[HSE06 hybrid DFT] Ti2TaRh3 (space group P4/mmm): D(E) averaged from about 0.2 eV below to about 0.2 eV above EF = 0.600 states/eV per atom
[HISS] CaAgGe2, (010) film, about 8 Å thick (on the ordered crystal's own axes), with Cd for the outermost Ag: D(E) averaged from about 0.2 eV below to about 0.2 eV above EF = 0.201 states/eV per atom
[r2SCAN+SOC] CuAuSrSi2 (space group I-4m2, #119), (100) surface, 4.2 Å film: D(E) averaged from about 0.2 eV below to about 0.2 eV above EF = 0.505 states/eV per atom
[r2SCAN+D3(BJ)] ZnLa2Ca (space group Immm, #71): D(E) averaged from about 0.2 eV below to about 0.2 eV above EF = 0.850 states/eV per atom, ⟨vF⟩ = 3.446 10⁵ m/s
[vdW-DF-cx] Y4ScSe4 (space group I4/m), (110) surface, 6.2 Å film: D(E) averaged from about 0.2 eV below to about 0.2 eV above EF = 0.899 states/eV per atom
[vdW-DF-cx] Sr2Ag6Sn, (10-10) film, about 10 Å thick (on the ordered crystal's own axes): D(E) averaged from about 0.2 eV below to about 0.2 eV above EF = 0.412 states/eV per atom
[DFT (PBEsol)] InPt2Ti2 (space group P4/mbm, #127): D(E) averaged from about 0.2 eV below to about 0.2 eV above EF = 0.748 states/eV per atom
[r2SCAN meta-GGA] Al2Au4Sr3 (space group C2/m, #12), (010) surface, 9.1 Å film: D(E) averaged from about 0.2 eV below to about 0.2 eV above EF = 0.506 states/eV per atom
[r2SCAN+SOC] In3CuSr (space group I4mm, #107), (100) surface, 6.7 Å film: D(E) averaged from about 0.2 eV below to about 0.2 eV above EF = 0.525 states/eV per atom
[DFT (PBEsol)] Sn3Cu2 (space group R-3c, #167), (0001) surface, 7.9 Å film (remark: doubtful): D(E) averaged from about 0.2 eV below to about 0.2 eV above EF = 0.625 states/eV per atom
[r2SCAN meta-GGA] Co2Sc7S2 (space group Imm2, #44), (010) surface, 6.8 Å film: D(E) averaged from about 0.2 eV below to about 0.2 eV above EF = 1.145 states/eV per atom
[DFT-LDA] SnSbTe3 (space group P21/m, #11), sheet, 1 layer: D(E) averaged from about 0.2 eV below to about 0.2 eV above EF = 0.480 states/eV per atom